Computed values

At the PBEsol level, ordered Si0.5Sn0.5 in I2_13 shows a volume of 22.8 Å³/atom.

At the MACE-MPA-0 (machine-learned potential) level, beta-MoB in Cmcm (+1.6% biaxial strain in the (001) plane) shows a lowest optical phonon at the zone centre (negative if imaginary) of 151.4 cm⁻¹.

At the SevenNet-l3i5+D3(BJ) (machine-learned potential) level, ordered AlP0.75As0.25 in P3m1 (remark: without LO-TO splitting) shows a top optical phonon of 429 cm-1.

According to PBEsol, ordered NbVGe0.5Si0.5 in P4mm has a bulk modulus of 201 GPa.

At the r2SCAN level, RuTi4W in P4/mmm (remark: doubtful) shows a phonon-limited resistivity at 300 K of 95.7 μΩ cm.

At the PET-OMat-S (machine-learned potential) level, Bi2Sr2Zn in Cmc2_1 shows a volume of 34.9 Å³/atom.

According to MACE-MPA-0 (machine-learned potential), ordered LiSrBr0.5Cl2.5 in P1 has a bulk modulus of 7 GPa.

At the HSE06 level, C2CoLu in Amm2 (shear strain of +1.5% between the [001] and [010] directions) (remark: doubtful) shows a mean Fermi velocity of 2.640 10⁵ m/s.

According to HSE06, tungsten digermanide (WGe2) in I4/mmm ([100] axis strained uniaxially by +1.5%) has a volume of 15.1 Å³/atom.

At the LC-ωPBE level, antifluorite magnesium silicide (under biaxial strain of -1% in the (001) plane) shows a calculated smallest direct gap of 7.016 eV. In experiments on unstrained Mg2Si (Fm-3m), the smallest direct gap is 2.17 eV.

According to HSE06+D3, FI3 in Cmc2_1 has a calculated smallest direct gap of 2.389 eV.

According to SevenNet-l3i5+D3(BJ) (machine-learned potential), H6LuNaRu in F-43m has a shear modulus (Hill average) of 27.44 GPa, a Young's modulus (Hill average) of 74.25 GPa, an elastic constant C11 of 122.8 GPa, an elastic constant C12 of 64.81 GPa, an elastic constant C44 of 26.45 GPa and a Poisson's ratio (Hill average) of 0.353.